Simulation summary

At the r²SCAN level, platinum in titanium at 750 K shows a ΔG_seg at grain boundaries of -0.352 eV, an E_seg at the most stable site of -0.538 eV and a lattice volume expansion per solute atom of -4.890 Å3.
At the r²SCAN level, Ga in Mo at 700 K shows a ΔG_seg at grain boundaries of -0.589 eV, an E_seg at the most stable site of -0.856 eV and a lattice volume expansion per solute atom of -1.346 Å3.
According to r²SCAN, palladium in tantalum at 600 K has a ΔG_seg at grain boundaries of -0.586 eV, an E_seg at the most stable site of -0.404 eV and a lattice volume expansion per solute atom of -4.150 Å3.
According to r²SCAN, indium in cobalt at 800 K has a ΔG_seg at grain boundaries of -0.870 eV, an E_seg at the most stable site of -1.253 eV and a lattice volume expansion per solute atom of 8.832 Å3.
According to r²SCAN, tellurium in tungsten at 650 K has a ΔG_seg at grain boundaries of -2.102 eV, an E_seg at the most stable site of -2.796 eV and a lattice volume expansion per solute atom of 3.600 Å3.
At the r²SCAN level, arsenic in molybdenum at 700 K shows a ΔG_seg at grain boundaries of -1.160 eV, an E_seg at the most stable site of -1.666 eV and a lattice volume expansion per solute atom of -1.604 Å3.
At the r²SCAN level, hafnium in copper at 600 K shows a ΔG_seg at grain boundaries of -0.857 eV, an E_seg at the most stable site of -1.052 eV and a lattice volume expansion per solute atom of 10.767 Å3.
At the r²SCAN level, iron in tungsten at 600 K shows a ΔG_seg at grain boundaries of -0.873 eV, an E_seg at the most stable site of -1.184 eV and a lattice volume expansion per solute atom of -3.056 Å3.
At the r²SCAN level, tellurium in gold at 700 K shows a ΔG_seg at grain boundaries of -0.392 eV, an E_seg at the most stable site of -0.714 eV and a lattice volume expansion per solute atom of 9.520 Å3.
According to r²SCAN, hafnium in tantalum at 800 K has a ΔG_seg at grain boundaries of -0.517 eV, an E_seg at the most stable site of -0.661 eV and a lattice volume expansion per solute atom of 3.431 Å3.
At the r²SCAN level, magnesium in platinum at 500 K shows a ΔG_seg at grain boundaries of 0.024 eV, an E_seg at the most stable site of -0.188 eV and a lattice volume expansion per solute atom of -0.526 Å3.
At the r²SCAN level, barium in molybdenum at 650 K shows a ΔG_seg at grain boundaries of -2.363 eV, an E_seg at the most stable site of -3.085 eV and a lattice volume expansion per solute atom of 9.332 Å3.
According to r²SCAN, indium in ruthenium at 400 K has a ΔG_seg at grain boundaries of -0.810 eV, an E_seg at the most stable site of -1.015 eV and a lattice volume expansion per solute atom of 5.855 Å3.
According to r²SCAN, La solute in hcp Co at 500 K has a ΔG_seg at grain boundaries of -1.021 eV, an E_seg at the most stable site of -0.909 eV and a lattice volume expansion per solute atom of 15.707 Å3.
According to r²SCAN, iron in copper at 450 K has a ΔG_seg at grain boundaries of -0.131 eV, an E_seg at the most stable site of -0.138 eV and a lattice volume expansion per solute atom of 1.298 Å3.
At the r²SCAN level, nitrogen in nickel at 650 K shows a ΔG_seg at grain boundaries of -0.719 eV, an E_seg at the most stable site of -1.012 eV and a lattice volume expansion per solute atom of 7.550 Å3.
At the r²SCAN level, Sr in Pd at 400 K shows a ΔG_seg at grain boundaries of -1.192 eV, an E_seg at the most stable site of -1.443 eV and a lattice volume expansion per solute atom of 12.852 Å3.
According to r²SCAN, P in W at 900 K has a ΔG_seg at grain boundaries of -2.430 eV, an E_seg at the most stable site of -2.873 eV and a lattice volume expansion per solute atom of -3.850 Å3.
According to r²SCAN, platinum in nickel at 550 K has a ΔG_seg at grain boundaries of -0.341 eV, an E_seg at the most stable site of -0.669 eV and a lattice volume expansion per solute atom of 5.934 Å3.
According to r²SCAN, fluorine in nickel at 700 K has a ΔG_seg at grain boundaries of -1.431 eV, an E_seg at the most stable site of -1.416 eV and a lattice volume expansion per solute atom of 3.301 Å3.
According to r²SCAN, manganese in copper at 900 K has a ΔG_seg at grain boundaries of -0.244 eV, an E_seg at the most stable site of -0.346 eV and a lattice volume expansion per solute atom of 3.477 Å3.
At the r²SCAN level, chlorine in palladium at 550 K shows a ΔG_seg at grain boundaries of -0.849 eV, an E_seg at the most stable site of -1.188 eV and a lattice volume expansion per solute atom of 4.387 Å3.
According to r²SCAN, Re in Mo at 600 K has a ΔG_seg at grain boundaries of -0.340 eV, an E_seg at the most stable site of -0.517 eV and a lattice volume expansion per solute atom of -0.929 Å3.
According to r²SCAN, antimony in titanium at 450 K has a ΔG_seg at grain boundaries of -0.360 eV, an E_seg at the most stable site of -0.421 eV and a lattice volume expansion per solute atom of 2.663 Å3.